Calculated properties

With HSE, we obtain for SnAg2Te2Se (space group Cm, No. 8) a total magnetic moment per atom of 0.00 μ_B/atom.